First-principles data

| Formula | Symmetry | Case | Functional | Remark | Result |
|---|---|---|---|---|---|
| Ca2H3PO6 | P-62m, No. 189 | - | PBEsol+D3(BJ)-ATM | - | average electron effective mass 0.53 mₑ |
| Al2GaScO6 | R3, No. 146 | (0001) biaxial strain, ε = +4.5% | CHGNet 0.3.0 (machine-learned potential) | - | cell volume per atom 10.3 Å³/atom |
| Sn3Ge2SiN8 | Pm, No. 6 | - | DFT-PBEsol | - | computed E_g 1.02 eV |
| NbFePb2O6 | P4/mmm, No. 123 | - | LAK | not the ground state | net magnetization 0.50 μB/atom |
| Sn2NiPd | P2_1/m, No. 11 | - | DFT-PBEsol | - | formation energy -0.41 eV per atom |
| NbTi2N3 | P-3m1, No. 164 | (0001) biaxial strain, ε = -0.5% | revTPSS | - | average DOS within approximately ±0.2 eV of the Fermi level 0.449 states/eV per atom |
| YSe | Fm-3m | on the lattice of YS | DFT (LDA) | - | average DOS within approximately ±0.2 eV of the Fermi level 0.388 states/eV per atom; mean Fermi velocity ⟨v_F⟩ 10.39 10⁵ m/s |
| InBAsP | Pmn2_1, No. 31 | - | HSE06@PBE | - | computed lowest direct bandgap 0.822 eV |